Simulation summary

We ran r²SCAN+rVV10 on Sn5Te6 (space group R-3m) and found that its strain ε of the layer when freed from the bulk is -0.3 %, its interlayer distance in the bulk crystal is 21.45 Å and its minimum interlayer atom–atom distance is 3.88 Å.

We ran r²SCAN+rVV10 on ZnIn2S4 (zinc indium sulfide) (space group R3m) and found that its strain ε of the layer when freed from the bulk is 0.0 %, its interlayer distance in the bulk crystal is 12.22 Å and its minimum interlayer atom–atom distance is 3.38 Å.

We ran r²SCAN+rVV10 on MgCl2 (magnesium chloride) (space group P-3m1) and found that its strain ε of the layer when freed from the bulk is 0.0 %, its interlayer distance in the bulk crystal is 5.83 Å and its minimum interlayer atom–atom distance is 3.73 Å.

When Ta5Se2 (space group I4/mmm) is calculated with r²SCAN+rVV10, the strain ε of the layer when freed from the bulk is 0.0 %, the interlayer distance in the bulk crystal is 11.69 Å and the minimum interlayer atom–atom distance is 3.67 Å.